We ran PET-OMat-S (machine-learned potential) on Co1 Sn8 Zn1 (C222, no. 21) and found that its bulk modulus is 48 GPa.
We ran PBE on titanium monosilicide (Fm-3m, no. 225) and found that its bulk modulus is 116 GPa.